We ran r²SCAN on a Ga atom (bonded to 5 O at 1.86 to 2.10 Å) in amorphous GaZnO_x (Ga/Zn = 5/1) (melt-quench model no. 4, without defects) (remark: such values missed their lab check; a learned potential made the glass; the sign means little, as η is near 1) and found that its ⁷¹Ga QCC (C_Q) is -8.4 MHz and its electric-field-gradient (EFG) asymmetry η is 0.92.
When the recoil ejection of Mo from the surface of initially bare Mo(110), then modified (added H: 7.2 per nm²) (kick along the outward normal to the Mo atom, which has 10 Mo-Mo and 2 Mo-H bonds to the surface and lies 1.11 Å below the highest atom, 0.84 nm² cell at 0 K, one trajectory after a recoil of 8.211 eV) is calculated with r²SCAN molecular dynamics, the perpendicular kinetic energy E⊥ of Mo at 13.99 fs is 7.13 eV, the perpendicular kinetic energy E⊥ of Mo at 27.19 fs is 6.04 eV, the perpendicular kinetic energy E⊥ of Mo at 42.59 fs is 4.81 eV, the perpendicular kinetic energy E⊥ of Mo at 60.19 fs is 3.52 eV, the perpendicular kinetic energy E⊥ of Mo at 79.99 fs is 2.35 eV and the perpendicular kinetic energy E⊥ of Mo at 106.39 fs is 1.45 eV.
When (0001) cleavage through a layer of substitutional Au on Ru sites in Ru in P6₃/mmc (Au coverage 3.95 atoms nm⁻² or 1 per 4 primitive 1×1 cells, no net cell charge, cleavage through a 2.13 Å interlayer gap) is calculated with PBEsol on rescaled r²SCAN geometries (remark: not checked against measurements), the relaxed work of separation W_sep (both surfaces combined) is 5.05 J/m².
We ran LAK on r²SCAN geometries on an O atom (bonded to 1 Ga and 2 Zn; 3.30 Å from the defect) at an O vacancy holding one H (charge +1; as H on metal; the missing O was bonded to 3 Ga and 1 Zn; nearest metals Ga at 1.8 Å, Ga at 2.0 Å, Ga at 2.4 Å, Zn at 2.6 Å and Ga at 3.6 Å) in amorphous oxide with a metal composition of In:Ga:Zn = 1:4:1 (remark: such values missed their lab check; a learned potential made the glass) and found that its C_Q(¹⁷O) is 4.20 MHz.
We ran PBEsol on HSE06 geometries on substitutional copper on the silicon site in zinc-blende SiC (3C polytype, charge +1, spin 1, about C3v symmetry, nucleus: Si with 4 C at 1.87 to 1.89 Å, 3.11 Å from the atom with the most spin, mean of 6 alike) (remark: the isotropic part lacks core polarization) and found that its isotropic part of the ²⁹Si hyperfine tensor is 3.17 MHz and its ²⁹Si anisotropic hyperfine parameter b (with A∥ = a + 2b) is -0.78 MHz.
When Ti interstitial at the 30° Shockley partial dislocation in Ge in Fd3̄m (Burgers vector 1/6⟨112⟩, line along ⟨110⟩, glide plane (111), core structure: glide set, with its core atoms paired along the line, one defect per 16.1 Å of line) is calculated with HSE06 on r²SCAN geometries (remark: not checked against measurements; an electronic state is unsure), the thermodynamically stable defect charge state at the core, midgap Fermi level is 0.00 e, the most stable charge state in the bulk with the Fermi level at mid-gap is 1 e, the +2/+1 charge-state transition energy at the dislocation core, referenced to the bulk valence band edge is 0.19 eV, the +1/0 charge-state transition energy at the dislocation core, referenced to the bulk valence band edge is 0.37 eV and the Fermi level above the bulk VBM at which the defect in the bulk changes between charge states +2 and +1 is 0.18 eV.
We ran PBEsol on HSE06 geometries on the complex formed by a substitutional tellurium atom and a substitutional gold atom in Si (charge +1, spin 1, about C3v symmetry, nucleus: Au with 3 Si at 2.40 Å and 1 Te at 2.74 Å, part of the defect and with the most spin) (remark: the ground state is unsure) and found that its net spin within the atom's Voronoi cell is 0.297 electrons.
When Cl on Co sites at the coincidence-matched bcc Ta(110)/B20 CoSi(001) interface (most open Co site, substitutional, solute density 1 per 1.15 nm², matching ratio 6:15 surface cells, θ = 1°, Ta strain of 2.7% and -3.2%) is calculated with r²SCAN (remark: not checked against measurements; an idealized interface, with no sites tried inside the Ta; r2SCAN probably overstates its magnetism; the host has moments that may be an artifact; the interface was relaxed in a higher electronic state; the solute relaxes over 1 Å off that site), the segregation energy relative to a substitutional site in bulk CoSi (negative = favorable segregation) is -3.90 eV.
We ran HSE06-D3(BJ) on r²SCAN+rVV10 geometries on one H₂O molecule on a suspended 1H-MoS₂ monolayer with a nanopore of one ring, three Mo and three S columns missing (remark: r2SCAN+rVV10 missed its lab check on the few such cases measured; the empty sheet may be in a higher spin state; the gas bonds to the opening on its way, and may stay there; the molecule can also react with the sheet; partly strain, at r2SCAN+rVV10's lattice constant; only a gas that has settled in a well meets a barrier) and found that its relative energy of the membrane-crossing TS (free gas + sheet = 0) is -1.82 eV.
We ran PBEsol on the band of the Si-O stretch of OH bonded to Si (the lower in wavenumber of 2 such; one mode per cell) at the reacting site after the step O-H* + SiMe3(NMe2) → O-SiMe2(NMe2)* + CH4 on amorphous SiO₂ slab bearing 4.1 OH per square nanometer of surface (1.5 nm² surface cell) (remark: one small patch, and a learned potential made the glass; the product may have lower forms) and found that its mean bond length ⟨r⟩ of the stretching bonds is 1.635 Å.
When the gas-phase abstraction Ta(CH3O)5 + OH → Ta(CH3O)4(HCHO) + H2O is calculated with r²SCAN-D4//ωB97X-D3(BJ) (remark: the same calculation in ωB97M-V missed its lab check on transition metals' reaction enthalpies), the enthalpy change of the reaction at 298 K is -108.6 kJ mol⁻¹.
When an isolated 1.88 nm thick (112) slab of Al₃Hf in I4/mmm (D0₂₂ structure, 8 atomic layers) is calculated with RPBE on rescaled r²SCAN geometries (remark: not checked against measurements), the energy per atom relative to the bulk crystal at 0 K is 0.162 eV/atom and the effective surface energy γ_eff at 0 K (excess energy per nominal area) is 1.40 J/m².